- trigonal NiIr$_{2}$Ge$_{2}$Si [P3m1], lattice fixed to that of Co$_{2}$NiGe$_{2}$Si: PBE calculated E$_{g}$ 0.00 eV
- KLiNb2O6 [R3]: HSE06@PBE calculated minimum vertical band gap 4.497 eV
- trigonal TiVHfN$_{3}$ [P3m1]: PET-OMat-S (machine-learned potential) mean atomic volume 10.1 Å3/atom
- Cs2MnCl6 [Fm-3m]: PBEsol incompressibility 12 GPa